Computed values

Br7Cu2Rb3 (space group #68) by r2SCAN+U+rVV10 -> theoretical E_g 0.6 eV
Ni3RuPt (space group P-1) by HSE -> theoretical E_g 0.0 eV